Calculated properties

Q: What does ωB97M-V//ωB97X-D3(BJ) give for gaseous Sc(SiH3)3 (name: tris(silyl)scandium)?
A: The energy change on relaxation and rearrangement of the cation after vertical ionization is -2.67 eV and the anion relaxation energy (E_relaxed − E_neutral geometry) is -0.31 eV.

Task: estimate the r2SCAN on HSE06 geometries result for the Ti_i defect in monoclinic hafnium dioxide (charge -1, spin 1/2, about C1 symmetry, nucleus: O with 4 Hf at 2.12 to 2.24 Å, 4.53 Å from the atom with the most spin) (remark: the sign means little, as η is near 1).
Answer: nuclear quadrupole coupling constant of ¹⁷O -0.54 MHz